DFT results

At the r²SCAN level, Li2Cd3SiAs4 in C2, #5 shows a heat of formation of -0.4 eV/atom.